Calculated properties

* an S vacancy with added NH near the interface of amorphous HfO2 on monolayer MoS2, 1.5 Å into the monolayer MoS2 from interface 1: r²SCAN+rVV10 (remark: one site in one model; the passivant doesn't stay bonded at the defect; includes a wider rearrangement of the stack; the same calculation in HSE06 missed its lab check) transition level above valence band of monolayer MoS2 (+2/+1) 0.09 eV, transition level above valence band of monolayer MoS2 (+1/0) 0.43 eV
* O dangling bond on an O with a single Si neighbor near the interface of amorphous SiO2 on single-layer MoS2, a-SiO2 side of interface 2, d = 3.4 Å: r²SCAN+rVV10 (remark: one site in one model; the same calculation in HSE06 missed its lab check) transition level above valence band of monolayer MoS2 (0/-1) 0.58 eV